Simulation summary

Within PBEsol, trigonal Mn$_{2}$RuC$_{6}$As$_{6}$ (P-31m, #162) (remark: not the ground state) is found to have a formation energy of 1.40 eV per atom.